We ran B2GP-PLYP-D3(BJ)//ωB97X-D3(BJ) on the electron-induced ion-pair dissociation of gaseous FeCl(CO)3 into CO⁺ and FeCl(CO)2⁻ (remark: not checked against measurements; the double hybrid and the other functionals disagree; a ground state's spin is unsure) and found that its thermochemical onset at 0 K is 13.55 eV. We ran B2GP-PLYP-D3(BJ)//ωB97X-D3(BJ) on the gas-phase dissociative electron attachment e⁻ + GaH2(NEtMe) → GaH2⁻ + NEtMe (remark: not checked against measurements) and found that its thermochemical onset at 0 K is 2.41 eV.